DFT results

| crystal | space group | system | method | volume [Å³/atom] |
|---|---|---|---|---|
| rhombohedral Nb₂Cr₃Mo | No. 166 | under biaxial strain of +0.5% in the (0001) plane | PET-OMat-S (machine-learned potential) | 14.9 |